Pd2Al (space group Pnma), Mo substituting for Pd (site 2 of 2), 6.25% Mo
functional: r2SCAN meta-GGA
unit-cell edge length a: 5.383 Å
b-axis length: 4.113 Å
length of lattice vector c: 7.808 Å
average distance from the dopant site to its 13 nearest neighbors: 2.804 Å
lattice volume change on a per-atom basis: 0.495 %